Simulation summary

Task: estimate the DFT-r2SCAN result for an O atom (bonded to 2 Ga and 1 Zn; to 1 In, 2 Ga and 1 Zn without the defect; 2.97 Å from the defect) at interstitial H (charge +1; as a hydroxyl; nearest metals Zn at 2.3 Å, In at 2.6 Å, Ga at 2.6 Å, Zn at 2.7 Å and In at 3.0 Å) in a-InGaZnO4 (cooling rate 270 K/ps) (remark: not checked against measurements; a learned potential made the glass; without the cell's charged background, about 0.2 eV higher per unit of positive charge; with the core hole its sign may differ).
Answer: O 1s binding energy shift in the initial-state approximation, relative to the O mean in the pristine film 0.38 eV and defect-induced initial-state shift in the O 1s binding energy of the same atom 0.05 eV